Calculations on Sr₃V₂O₈ (strontium orthovanadate) (space group R-3m) (face: (0 0 1)) with DFT-r2SCAN yield a share of the equilibrium shape on {001} of 2 %.

Calculations on tetragonal thallium monoselenide with r2SCAN+rVV10 yield a share of the equilibrium shape on {001} of 0.0 %.

Calculations on BaCd₃Ga (space group I4mm) with r2SCAN+rVV10 yield a share of the equilibrium shape on {001} of 2.4 %.

Calculations on CuHg3Se4 (space group I-42m) with r2SCAN+rVV10 yield a share of the equilibrium shape on {001} of 4.5 %.

Calculations on RbO₂ (rubidium hyperoxide) (space group Immm) with DFT-r2SCAN yield a share of the equilibrium shape on {001} of 35.2 %.

Calculations on stannite copper cadmium tin selenide (space group I-42m) (face: (0 0 1)) with DFT-r2SCAN yield a share of the equilibrium shape on {001} of 30 %.

Calculations on Y₄HfN₄ (space group I4/m) with DFT-r2SCAN yield a share of the equilibrium shape on {001} of 18.6 %.

Calculations on ScV2O4 (space group I41/amd) with DFT-r2SCAN (remark: with most of the surface rearranged) yield a share of the equilibrium shape on {001} of 0.0 %.

With r2SCAN+rVV10, we obtain for In₂SbSe (space group I4₁/amd) a share of the equilibrium shape on {001} of 32.4 %.

With r2SCAN+rVV10, we obtain for Ga2BiAs (space group I-42d) a share of the equilibrium shape on {001} of 0.0 %.

Calculations on Sn₃Ge (space group P-4m2) with r2SCAN+rVV10 yield a share of the equilibrium shape on {001} of 1.7 %.

With DFT-r2SCAN, we obtain for BaCu₂Sn₂ (space group P4/nmm) a share of the equilibrium shape on {001} of 0.2 %.

With r2SCAN+rVV10, we obtain for Hg2SnSiP4 (space group I-4) a share of the equilibrium shape on {001} of 0.3 %.

Calculations on Ba₃Cu₂O₆ (space group I4/mmm) with DFT-r2SCAN yield a share of the equilibrium shape on {001} of 39.9 %.

Calculations on Ba₇Sb₃O₂ (space group I4/mmm) with DFT-r2SCAN yield a share of the equilibrium shape on {001} of 27 %.

With DFT-r2SCAN, we obtain for Ti₈Nb₂CrSb₅ (space group I422) a share of the equilibrium shape on {001} of 4.4 %.

Calculations on Sr₃Nb₂O₇ (space group I4/mmm) with DFT-r2SCAN yield a share of the equilibrium shape on {001} of 27.5 %.

With r2SCAN+U, we obtain for BaAg2O4 (space group I41/a) a share of the equilibrium shape on {001} of 5.9 %.

With DFT-r2SCAN, we obtain for YThN₂ (space group P4/mmm) a share of the equilibrium shape on {001} of 29.1 %.

With DFT-r2SCAN, we obtain for stannite Cu₂HgSnSe₄ (face: (0 0 1)) a share of the equilibrium shape on {001} of 25.9 %.

With DFT-r2SCAN, we obtain for Y4ScN4 (space group I4/m) a share of the equilibrium shape on {001} of 29.4 %.

With DFT-r2SCAN, we obtain for Ce₃Cr₂N₆ (space group I4/mmm) a share of the equilibrium shape on {001} of 9.3 %.

Calculations on Sr₂CuInO₃S (space group P4/nmm) with DFT-r2SCAN yield a share of the equilibrium shape on {001} of 10.2 %.

With DFT-r2SCAN, we obtain for Ba2PaP3 (space group C2/m) (face: (0 0 1)) a share of the equilibrium shape on {001} of 0.0 %.